* zincite (zinc monoxide), Rh_Zn center, spin state with total moment 1 μB for defect charge +2 and 2 μB for defect charge +1: DFT-r2SCAN (remark: such barriers missed their lab check, and real ones can be far lower) Eb,p (classical, CC diagram, q = +1 before capture) 0.13 eV
* beta-trisilicon tetranitride, N_i center, spin state with total moment 1 μB for defect charge 0 and 0 μB for defect charge -1, metastable form of the defect at charge 0: DD-r2SCAN (remark: from an extrapolated curve; such barriers missed their lab check, and real ones can be far lower) Eb,p (classical, CC diagram, q = -1 before capture) 0.17 eV
* 4H-carborundum (P63mc, no. 186), Mo_Si center, quasi-cubic Si site, spin moment 1 μB in charge state +1 and 2 μB in charge state 0: DFT-r2SCAN (remark: from an extrapolated curve; such barriers missed their lab check, and real ones can be far lower) Eb,p (classical, CC diagram, q = 0 before capture) 0.27 eV
* monoclinic hafnium(IV) oxide (P21/c, no. 14), Hf_i center, spin state with total moment 1 μB for defect charge +1 and 0 μB for defect charge 0, metastable form of the defect at charge 0: DD-r2SCAN (remark: such barriers missed their lab check, and real ones can be far lower) classical activation energy for electron capture at charge +1, from the CC diagram 0.09 eV, Marcus electron-capture barrier, q = +1 0.05 eV
* indium gallium zinc oxide (InGaZnO4) (P2/m, no. 10), V_O–Ga_Zn center, cation-ordered model, O sublattice site surrounded by 2 Ga + 2 Zn at 1.99 Å on average, spin moment 1 μB at charge +2 and 0 μB at charge +1, higher-energy local minimum at charge +2: DFT-r2SCAN (remark: one charge is never the lowest (negative U); the pair isn't bound at some charges; from an extrapolated curve; such barriers missed their lab check, and real ones can be far lower) classical activation energy for electron capture at charge +2, from the CC diagram 0.00 eV
* wurtzite gallium mononitride (P63mc, no. 186), Ti_Ga center, spin state with total moment 0 μB for defect charge +1 and 1 μB for defect charge 0: DFT-r2SCAN (remark: one charge would lose its carrier to a band; such barriers missed their lab check, and real ones can be far lower) classical activation energy for electron capture at charge +1, from the CC diagram 0.34 eV, Eb,p (classical, CC diagram, q = 0 before capture) 1.77 eV
* monoclinic zirconium(IV) oxide, Co_Zr center, spin state with total moment 4 μB for defect charge -1 and 3 μB for defect charge -2: DFT-r2SCAN (remark: the host also self-traps holes; from an extrapolated curve; such barriers missed their lab check, and real ones can be far lower) Eb,p (classical, CC diagram, q = -2 before capture) 0.31 eV
* diamond cubic elemental silicon (Fd-3m, no. 227), Ti_i center, spin state with total moment 2 μB for defect charge +2 and 3 μB for defect charge +1: DFT-r2SCAN (remark: one charge would lose its carrier to a band; this level is far from its measurements; such barriers missed their lab check, and real ones can be far lower) Eb,p (classical, CC diagram, q = +1 before capture) 0.12 eV, Marcus-theory energy barrier to hole capture, initial charge +1 0.13 eV
* α-quartz SiO2 (P3221), Os on Si's site, net spin 2 μB at charge -2 and 3 μB at charge -3: DFT-HSE06 (remark: a lower electronic state was found; an unsure charge correction; such barriers missed their lab check, and real ones can be far lower) classical activation energy for electron capture at charge -2, from the CC diagram 0.15 eV, Marcus electron-capture barrier, q = -2 0.14 eV
* wurtzite aluminium nitride, N_Al center, spin state with total moment 0 μB for defect charge 0 and 1 μB for defect charge -1, metastable form of the defect at charge -1: DD-r2SCAN (remark: a lower electronic state was found; such barriers missed their lab check, and real ones can be far lower) classical activation energy for electron capture at charge 0, from the CC diagram 0.30 eV, Marcus electron-capture barrier, q = 0 0.22 eV
* zinc-blende Si0.5Ge0.5 (F-43m, no. 216), Pd_Si center, chemically ordered alloy, total spin moment of 1 μ_B in the -1 charge state and 0 μ_B in the -2 charge state: DFT-HSE06 (remark: the spin is unsure; from an extrapolated curve; such barriers missed their lab check, and real ones can be far lower) Eb,p (classical, CC diagram, q = -2 before capture) 1.18 eV
* β-gallium sesquioxide (C2/m, no. 12), V_O center, on O bonded to 4 Ga at 2.01 Å on average, magnetization 0 μB per cell at charge +2 and 1 μB per cell at charge +1, not the lowest-energy form at charge +1: DFT-HSE06 (remark: one charge is never the lowest (negative U); from an extrapolated curve; such barriers missed their lab check, and real ones can be far lower) classical activation energy for electron capture at charge +2, from the CC diagram 0.09 eV, Marcus electron-capture barrier, q = +2 0.11 eV